DFT results

## trigonal Hf₂SnS₄Se₂ [P3̄m1], Te on the Se site, 1 in 8
LDA results
remark: doubtful: it includes the strain energy of another functional's geometry
substitutional energy: 0.77 eV

## Mo₄S₅Se₂Te, Cl on the Se site (site 2 of 2) in a sheet, 1 in 8
HSE06 results
substitutional energy: 1.03 eV

## V4AuC2S [P-6m2], Ni substituting for V (site 2 of 2), 1 in 16
r2SCAN results
substitutional energy: 1.72 eV

## beta-Nb₂C, Na on the Nb site, 1 in 18
r2SCAN results
substitutional energy: 4.04 eV

## orthorhombic Ag₂GeS₃ [Cmc2₁], Ga on the Ge site, 1 in 6
HSE06 results
remark: doubtful: a missing or small moment may come from starting with too little spin, or none
substitutional energy: 0.02 eV

## tetragonal Mo₉PtNiCu [P4mm], W on the Mo site (next to 8 Mo and 4 Ni), 1 in 36
SCAN+rVV10 results
remark: doubtful: it includes the strain energy of another functional's geometry
substitutional energy: 0.07 eV

## Co4NiAg3 [Pmm2], Au substituting for Ni, 1 in 4
PBEsol results
substitutional energy: 0.03 eV

## cubic La₂O₃ [Ia3̄], Pb on the La site (site 1 of 2), 1 in 16
SevenNet-0 (machine-learned potential) results
substitutional energy: 6.47 eV

## tetragonal MgNiAu₆ [P4/mmm], Ca on the Mg site, 1 in 4
r²SCAN+SOC results
remark: doubtful: it includes the strain energy of another functional's geometry
substitutional energy: -0.17 eV

## cubic Y₂Mo₂O₇ [Fd3̄m], Lu on the Y site, 1 in 8
r2SCAN results
substitutional energy: 0.31 eV

## tetragonal MgCu₂Zn₄ [I4/mmm], Mn on the Mg site, 1 in 4
PET-OMat-S (machine-learned potential) results
substitutional energy: 0.65 eV

## tetragonal Sr₅Ge₃ [I4/mcm], As on the Ge site (9-fold site), 1 in 12
HSE06 results
substitutional energy: -1.36 eV

## monoclinic Pd₃Pt₂NiGe₃ [Pm], Ir on the Pt site (4-fold site), 1 in 8
AM05 results
remark: doubtful: it includes the strain energy of another functional's geometry
substitutional energy: 0.65 eV

## rock-salt InN [Fm-3m], Zn substituting for In, 1 in 16
r²SCAN+rVV10 results
substitutional energy: 1.35 eV

## tetragonal Hf₅Se₄ [I4/m], S on the Se site, 1 in 12
BEEF-vdW results
remark: doubtful: it includes the strain energy of another functional's geometry
substitutional energy: -0.45 eV

## orthorhombic ordered YAs₀.₂₅Sb₀.₇₅ [Cmmm], Sn on the As site, 1 in 4
PBEsol results
substitutional energy: 1.85 eV

## tetragonal SnHg₃Se₄ [I4̄2m], In on the Sn site, 1 in 4
r2SCAN results
substitutional energy: -0.82 eV

## monoclinic ScZr₄ [C2/m], Nb on the Zr site, 1 in 24
HSE06 results
substitutional energy: 0.41 eV

## ZrSn₄S₁₀, Cl on the S site (site 2 of 5) in a sheet, 1 in 20
SevenNet-l3i5 (machine-learned potential) results
substitutional energy: -1.02 eV

## tetragonal TaMn₂Ga [P4/mmm], Li on the Ga site, 1 in 8
PBEsol results
substitutional energy: 1.73 eV

## Cu2HgIn2S5 [P1], Al substituting for In (site 1 of 2), 1 in 8
PET-MAD-S 1.6 (machine-learned potential) results
substitutional energy: -1.21 eV

## AgSn2Sb [R-3m], Ge substituting for Sn, 1 in 14
r2SCAN results
remark: doubtful
substitutional energy: 0.36 eV

## rhombohedral Ca₂Pd₃Si [R3̄m], Ga on the Si site, 1 in 4
PBEsol results
substitutional energy: 0.15 eV

## cubic NiSi₂ [Fm3̄m], W on the Ni site, 1 in 16
PBEsol results
substitutional energy: 1.86 eV